Simulation summary

formula; case; functional; remark; q_Bader(molecule) [e]; bond length of the molecule [Å]; maximum displacement d_max of any glass atom [Å]; strain energy stored in the glass [eV]
Ta3N5 in the amorphous state; one H2 molecule, static geometry at the minimum-energy site of one simulation cell, centre 2.48 Å from the closest atom of the guest-free glass, closest contact H···N = 2.41 Å; r²SCAN+rVV10; "a learned potential made the glass; for the intact gas, which may also react with the glass"; -0.02; 0.754; 0.10; 0.06